Within GGA-PBEsol, Cu2CaSi2 (I4/mmm) (at 6 GPa) is found to have a calculated band gap of 0.00 eV.

Within GGA-PBE, Ni3Fe6BaAs5 (P63/mmc) is found to have a formation enthalpy of -0.30 eV per atom.

Within HSE, In6As2PSb3 (P31m) is found to have a calculated band gap of 0.00 eV.

Within GGA-PBEsol, GaInP2 (P-4m2) (on the lattice of InGaAs2) (remark: doubtful) is found to have a polycrystalline shear modulus in the Voigt-Reuss-Hill approximation of 36.38 GPa, a Young's modulus E in the Hill approximation of 83.43 GPa, an elastic tensor component C11 of 92.79 GPa, an elastic tensor component C12 of 4.38 GPa, an elastic tensor component C13 of 21.08 GPa and an elastic tensor component C33 of 75.46 GPa.

Within PET-OMAD-S (machine-learned potential), TaNbP2 (Imm2) (remark: without LO-TO splitting) is found to have a top zone-centre optical mode of 378 cm⁻¹.

Within B3LYP, MgCdSSe (P3m1) (+1.5% biaxial strain in the (11-20) plane) is found to have a calculated band gap of 2.45 eV.

Within PET-OMat-S (machine-learned potential), NiAs-type manganese monoselenide (-1% uniaxial strain along [1-100]) (remark: without LO-TO splitting) is found to have a top zone-centre optical mode of 185 cm⁻¹.

Within GGA-PBEsol, alpha-PbO2-type tin(IV) oxide (remark: without LO-TO splitting) is found to have a top zone-centre optical mode of 713 cm⁻¹. Measurements on SnO2 (rutile, P42/mnm) find a highest zone-centre phonon of 782 cm⁻¹ (single crystal, B2g).